Calculated properties

CaNi2Ga2 (space group P4/nmm), (100) surface, 4.1 Å slab by mBEEF (remark: doubtful) -> electron work function 2.87 eV
CrIrGa2 (space group Fm-3m), (110) surface, 4.3 Å slab by DFT (PBEsol) -> electron work function 4.74 eV
In2Sb4Se4Te5, Ge on the Sb site (site 3 of 4) in a sheet, doped with 12.5% germanium by DFT (PBEsol) (remark: doubtful) -> electron work function 5.19 eV
Zr8N2O (space group C2/m), (010) surface, 3.8 Å film by HSE12s -> electron work function 3.14 eV